Computed values

[EAM (force field)] rhombohedral PtAg₃Cu₄ (#160), (112̄0) slab, 6.8 Å thick: surface energy γ = 1.47 J/m²
[DFT-PBEsol] HfTi2N3 (I4/mmm), (110) surface, 4.3 Å film: surface energy γ = 1.60 J/m²
[SevenNet-l3i5 (machine-learned potential)] trigonal ordered ZnS₀.₂₅Se₀.₂₅Te₀.₅ (#156), (112̄0) slab, 8.2 Å thick: surface energy γ = 0.17 J/m²
[DFT-PBEsol] rhombohedral MgAl₇ (#166), (112̄0) slab, 5.8 Å thick: surface energy γ = 0.99 J/m²
[PET-MAD-S 1.6 (machine-learned potential)] HfZrTiN3 (Imm2), (010) surface, 4.4 Å film: surface energy γ = 1.51 J/m²
[PBE+D3] trigonal SrCd₂As₂ (#164), (0001) slab, 7.3 Å thick (remark: doubtful: it includes the strain energy of another functional's geometry): surface energy γ = 0.66 J/m²
[DFT-r2SCAN] hexagonal gadolinium(III) oxide, (0001) slab, 17.5 Å thick (remark: doubtful: it includes the strain energy of another functional's geometry): surface energy γ = 0.88 J/m²
[RPBE] MnP-type nickel germanide, (001) slab, 8.6 Å thick (remark: doubtful: it includes the strain energy of another functional's geometry): surface energy γ = 1.33 J/m²
[SevenNet-0 (machine-learned potential)] hexagonal ScCd₃ (#194), (0001) slab, 7.4 Å thick: surface energy γ = 0.67 J/m²
[DFT-r2SCAN] orthorhombic CoCuGe₂ (#31), (100) slab, 7.0 Å thick: surface energy γ = 1.48 J/m²
[DFT-r2SCAN] theta-aluminium oxide, (100) slab, 11.6 Å thick: surface energy γ = 0.80 J/m² [measured: Al2O3 (phase not stated): mean surface energy 0.905 J/m² (polycrystal)]
[DFT-PBEsol] trigonal TaSi₂C₃ (#156), (112̄0) slab, 4.7 Å thick: surface energy γ = 2.37 J/m²
[MEAM (force field)] ZrGa2-type TiAl₂, (010) slab, 12.2 Å thick: surface energy γ = 1.93 J/m²
[PET-OMat-S (machine-learned potential)] monoclinic ordered W₀.₅Mo₀.₅Si₂ (#12), (100) slab, 3.9 Å thick: surface energy γ = 2.23 J/m²
[PW91] monoclinic trinickel tetraselenide, (001) slab, 15.8 Å thick: surface energy γ = 0.97 J/m²
[DFT-PBEsol] anti-CdI2-type dititanium oxide, (101̄0) slab, 12.8 Å thick: surface energy γ = 2.88 J/m²
[DFT-PBEsol] rhombohedral InGaO₃ (#148), (0001) slab, 18.8 Å thick: surface energy γ = 1.18 J/m²
[PET-OMAD-S (machine-learned potential)] cubic MgZrRuGa (#216), (110) slab, 4.5 Å thick: surface energy γ = 1.32 J/m²
[DFT-PBE] fluorite-type cobalt disilicide (#225), (110) slab, 3.8 Å thick: surface energy γ = 1.58 J/m²
[PET-OMAD-S (machine-learned potential)] AuCu I, (110) slab, 8.1 Å thick: surface energy γ = 1.42 J/m²
[MACE-MPA-0 (machine-learned potential)] monoclinic ordered LiGa₀.₅Al₀.₅O₂ (#12), (010) slab, 4.3 Å thick: surface energy γ = 1.77 J/m²
[DFT (LDA)] hexagonal NaMo₃S₃ (#176), (0001) slab, 8.9 Å thick (remark: doubtful: it includes the strain energy of another functional's geometry): surface energy γ = 1.27 J/m²
[DFT-PBEsol] Li2TaNbO6 (Amm2), (010) surface, 9.8 Å film: surface energy γ = 0.22 J/m²
[DFT-PBEsol] PdNi2 (C2/c), (001) surface, 8.4 Å film: surface energy γ = 1.93 J/m²